Simulation summary

Calculations on a (100) slab of SrGa4 (No. 139) (film thickness 4.4 Å) with PBE+D3(BJ) (remark: doubtful: it includes the strain energy of another functional's geometry) yield a surface energy per unit area of 0.92 J m⁻². Calculations on the (11-20) surface of hcp Y (P63/mmc) (3.6 Å film) with rev-vdW-DF2 (remark: doubtful: it includes the strain energy of another functional's geometry) yield a surface energy per unit area of 1.22 J m⁻². Calculations on a (100) slab of PdAg3 (No. 139) (film thickness 6.2 Å) with DFT (PBEsol) (remark: doubtful: it includes the strain energy of another functional's geometry) yield a surface energy per unit area of 1.28 J m⁻². Calculations on a (100) slab of In2AlNAs2 (No. 44) (film thickness 5.8 Å) with DFT (PBE) yield a surface energy per unit area of 0.47 J m⁻². With PET-OMat-S (machine-learned potential), we obtain for a (11-20) slab of CoCu (No. 166) (film thickness 6.2 Å) a surface energy per unit area of 2.02 J m⁻². With DFT (PBE), we obtain for the (110) surface of RuGe (Pm-3m) (8.6 Å film) a surface energy per unit area of 1.30 J m⁻². Calculations on a (111) slab of MoCo3 (No. 221) (film thickness 8.2 Å) with DFT (PBE) (remark: doubtful: it includes the strain energy of another functional's geometry) yield a surface energy per unit area of 2.47 J m⁻². In experiments on Mo (bcc, Im-3m), the mean surface energy is 2.2 J/m². Calculations on the (001) surface of Mo (Im-3m) (6.3 Å film) with WC (remark: doubtful: it includes the strain energy of another functional's geometry) yield a surface energy per unit area of 3.64 J m⁻². With SevenNet-l3i5 (machine-learned potential), we obtain for a (11-20) slab of O3-type NaCrS2 (film thickness 5.3 Å) a surface energy per unit area of 0.67 J m⁻². Calculations on a (110) slab of IrInBi (No. 216) (film thickness 11.4 Å) with DFT (PBEsol) (remark: doubtful: it includes the strain energy of another functional's geometry) yield a surface energy per unit area of 0.94 J m⁻². With DFT (PBE), we obtain for the (11-20) surface of Ga3Al2Sb5 (R3m) (4.4 Å film) a surface energy per unit area of 0.39 J m⁻². Calculations on the (110) surface of CoPdNi (I4mm) (9.2 Å film) with DFT (PBE) (remark: doubtful: it includes the strain energy of another functional's geometry) yield a surface energy per unit area of 2.07 J m⁻². Calculations on a (110) slab of Li3In (No. 225) (film thickness 9.4 Å) with DFT (PBE) yield a surface energy per unit area of 0.64 J m⁻². With DFT (PBEsol), we obtain for a (11-20) slab of Cd2Be2S3Te (No. 156) (film thickness 3.9 Å) (remark: doubtful: it includes the strain energy of another functional's geometry) a surface energy per unit area of 0.19 J m⁻². With vdW-DF-cx, we obtain for a (111) slab of cuprite (Cu2O) (film thickness 9.8 Å) (remark: doubtful: it includes the strain energy of another functional's geometry) a surface energy per unit area of 1.03 J m⁻². With DFT (PBE), we obtain for a (100) slab of epsilon-Cu3Sn (No. 59) (film thickness 6.4 Å) (remark: doubtful: it includes the strain energy of another functional's geometry) a surface energy per unit area of 0.68 J m⁻². With DFT (r2SCAN), we obtain for the (010) surface of FeNiB2 (P21/m) (6.0 Å film) (remark: doubtful: it includes the strain energy of another functional's geometry) a surface energy per unit area of 3.11 J m⁻². Calculations on the (11-20) surface of Li2NbBiO6 (R-3) (7.8 Å film) with MACE-MPA-0 (machine-learned potential) yield a surface energy per unit area of 0.72 J m⁻². In experiments on Zr (α (hcp), P63/mmc), the mean surface energy is 1.9 J/m². Calculations on a (0001) slab of alpha-Zr (No. 194) (film thickness 15.5 Å) with PET-OMat-S (machine-learned potential) yield a surface energy per unit area of 1.83 J m⁻². With DFT (PBE), we obtain for the (110) surface of PtNiGeSi (P4mm) (7.0 Å film) (remark: doubtful: it includes the strain energy of another functional's geometry) a surface energy per unit area of 0.64 J m⁻². With DFT (LDA), we obtain for a (100) slab of TaNbN2 (No. 44) (film thickness 8.8 Å) (remark: doubtful: it includes the strain energy of another functional's geometry) a surface energy per unit area of 3.51 J m⁻². As measured, Mg (P63/mmc) has a mean surface energy of 0.79 J/m². With EAM (force field), we obtain for a (0001) slab of hcp Mg (film thickness 20.6 Å) a surface energy per unit area of 0.36 J m⁻². With DFT (r2SCAN), we obtain for a (100) slab of CoPdGe2 (No. 31) (film thickness 10.2 Å) (remark: doubtful: it includes the strain energy of another functional's geometry) a surface energy per unit area of 1.54 J m⁻². With CHGNet 0.3.0 (machine-learned potential), we obtain for a (001) slab of Mn (No. 213) (film thickness 7.4 Å) a surface energy per unit area of 2.04 J m⁻².